Computed values

m-HfO2, hydrogen–tantalum defect pair (H_i–Ta_Hf), charge +1, spin 1/2, about C1 symmetry, nucleus: Hf with 7 O at 2.04 to 2.24 Å, 3.37 Å from the atom with the most spin | r2SCAN on HSE06 geometries (remark: hardly checked against measurements for such a metal; this charge is never the stable one; the isotropic part lacks core polarization) | Hf-177 isotropic HFCC 22.7 MHz | axial part (A∥ − A_iso)/2 of the ¹⁷⁷Hf hyperfine tensor -0.55 MHz